Calculated properties

With DFT (r2SCAN), we obtain for Al₈Cu₄Zr (I4/mmm) a reflectance (450 nm) of 59 %, a reflectance (550 nm) of 62 %, a reflectance (633 nm) of 61 % and a reflectance (650 nm) of 61 %.
With DFT (r2SCAN), we obtain for La4IrGa12 (Im-3m) a reflectance (450 nm) of 63 %, a reflectance (550 nm) of 63 %, a reflectance (633 nm) of 62 % and a reflectance (650 nm) of 62 %.
Calculations on Ga₄Zn₇Ag (P-3m1) with DFT (r2SCAN) yield a reflectance (450 nm) of 83 %, a reflectance (550 nm) of 85 %, a reflectance (633 nm) of 86 % and a reflectance (650 nm) of 86 %.
With r2SCAN+rVV10, we obtain for Sn₃Ag₂YSe₆ (C2/m) a reflectance (450 nm) of 46 %, a reflectance (550 nm) of 42 %, a reflectance (633 nm) of 38 % and a reflectance (650 nm) of 37 %.
Calculations on Al₅Ga₆Y (Cmmm) with DFT (r2SCAN) yield a reflectance (450 nm) of 83 %, a reflectance (550 nm) of 83 %, a reflectance (633 nm) of 82 % and a reflectance (650 nm) of 82 %.
Calculations on Pd₂YBaAs₂ (P-3m1) with DFT (r2SCAN) yield a reflectance (450 nm) of 29 %, a reflectance (550 nm) of 46 %, a reflectance (633 nm) of 47 % and a reflectance (650 nm) of 46 %.
Calculations on GaNiGe (F-43m) with DFT (r2SCAN) yield a reflectance (450 nm) of 66 %, a reflectance (550 nm) of 45 %, a reflectance (633 nm) of 40 % and a reflectance (650 nm) of 41 %.
Calculations on ZnCu₃Sr₄ (Pmm2) with DFT (r2SCAN) yield a reflectance (450 nm) of 52 %, a reflectance (550 nm) of 67 %, a reflectance (633 nm) of 67 % and a reflectance (650 nm) of 66 %.